O at the Σ17 (410)[001] symmetric tilt grain boundary in fcc Cu, one solute atom per 0.79 nm² / RPBE (remark: only its sign in r2SCAN was checked against measurements) / Rice-Wang change in cleavage work per impurity atom (negative when embrittling), impurity left in place on cleavage -0.92 eV
H at the Σ5 symmetric tilt grain boundary with [001] tilt axis and (210) GB plane in bcc Mo, A = 0.89 nm² per solute / DFT-PBEsol (remark: only its sign in r2SCAN was checked against measurements) / change in Griffith work of interfacial separation per solute atom (Rice-Wang, negative if embrittling), solute at the energetically preferred site on either fracture surface -0.59 eV
B at the (21-31) TB in hcp Ru, A = 0.93 nm² per solute / RPBE (remark: only its sign in r2SCAN was checked against measurements) / Rice-Wang change in cleavage work per impurity atom (negative when embrittling), impurity left in place on cleavage 0.44 eV